Crystal & Case & Functional & Remark & Segregation energy at the most favourable site relative to the corresponding bulk TiSi$_2$ site, negative if bound [eV] \\
\hline
S in place of Ti at the (113) twin boundary in C54-phase TiSi$_2$ & solute density 1.4 per nm², axis labels chosen so that a < b < c & RPBE & not checked against measurements & -2.07 \\